Simulation summary

TASK run on Si dangling bond (backed by two Si and one O) with added O near the interface of HfO2/SiO2 on Si(001), 0.6 Å deep in Si, interface 1, top SiO2/Si(001) interface (remark: one site in one model; one charge is only metastable; a lower structure may be missing; the passivant also bonds to other atoms; the defect moves or rebonds away from this site; the same calculation in HSE06 missed its lab check) finished: transition level above valence band of Si (+1/0) = 1.40 eV
TASK run on regular Si-Si bond with added H and OH near the interface of SiO2 on Si(001) (model 3), at a depth of 1.6 Å in the Si from interface 1 (remark: one site in one model; a metastable level in HSE06; a lower structure may be missing; its rebonding leaves an atom further out short of a bond; its depth differs with its charge; the same calculation in HSE06 missed its lab check) finished: transition level above valence band of Si (+2/+1) = 0.15 eV
HISS run on N_Si in the vicinity of the Si3N4/Si(001) interface, at a depth of 4.3 Å in the Si from interface 1 (remark: one site in one model; the same calculation in HSE06 missed its lab check) finished: transition level above valence band of Si (+1/-1) = 1.26 eV
TASK run on (V_O + 2H) defect near the interface of HfO2 with the Si(001) substrate, 2.7 Å from the upper (001) face of Si, interface 1, into amorphous HfO2 (remark: one site in one model; one charge is only metastable; the passivant doesn't stay bonded at the defect; the same calculation in HSE06 missed its lab check) finished: transition level above valence band of Si (+4/+2) = -0.32 eV